{"formula": "In4RhCu", "sg": "I422", "xc": "DFT-LDA", "remark": "doubtful: it includes the strain energy of another functional's geometry", "ΔH_f [eV/atom]": -0.21}
{"formula": "calcium hafnium selenide (Ca2HfSe4)", "sg": "I4/mmm, tetragonal", "xc": "OFR2", "ΔH_f [eV/atom]": -1.54}
{"formula": "tantalum molybdenum nitride (Ta5MoN6)", "sg": "P-62m, hexagonal", "xc": "SCAN", "remark": "doubtful: it includes the strain energy of another functional's geometry", "ΔH_f [eV/atom]": -1.13}
{"formula": "titanium niobium carbide (TiNbC)", "sg": "R3m, rhombohedral", "xc": "RPA@r2SCAN", "ΔH_f [eV/atom]": -0.59}